| Crystal | Symmetry | System | Functional | Remark | Result |
|---|---|---|---|---|---|
| GaSbNAs | Pmn2<sub>1</sub>, No. 31 | - | r²SCAN | - | lowest optical phonon at the zone centre (negative if imaginary) -177.4 cm⁻¹ |
| CdMn2ZrO6 | R3 | - | r²SCAN | - | lowest optical phonon at the zone centre (negative if imaginary) 120.4 cm⁻¹ |
| Ba<sub>2</sub>Au<sub>3</sub>Ga intermetallic | Pmm2, No. 25 | - | PET-OMat-S (machine-learned potential) | - | lowest optical phonon at the zone centre (negative if imaginary) 43.79 cm⁻¹ |
| CuAu<sub>2</sub> intermetallic | C2/m, No. 12 | - | SevenNet-l3i5 (machine-learned potential) | - | lowest optical phonon at the zone centre (negative if imaginary) 47.41 cm⁻¹ |
| Rh<sub>2</sub>ZnAl intermetallic | P4/mmm, No. 123 | - | AM05 | - | lowest optical phonon at the zone centre (negative if imaginary) 144.2 cm⁻¹ |
| Ca<sub>4</sub>Au intermetallic | Pm-3m, No. 221 | - | r²SCAN | - | lowest optical phonon at the zone centre (negative if imaginary) 47.64 cm⁻¹ |
| Ba2Zn2AsSbF2 | P4mm | -1% uniaxial strain along [100] | GAM | doubtful: the k-mesh, or the interpolation on it, may be too coarse | lowest optical phonon at the zone centre (negative if imaginary) -30.21 cm⁻¹ |
| Ru<sub>2</sub>LaGeAs | I4mm, No. 107 | - | GGA-PBEsol | - | lowest optical phonon at the zone centre (negative if imaginary) 110.3 cm⁻¹; resistivity from phonons at 300 K (in the basal plane) 42.61 μΩ cm; resistivity from phonons at 300 K (along c) 12.96 μΩ cm; electron-phonon coupling constant λ 0.327; electrons' mean free path at 300 K 7.194 nm |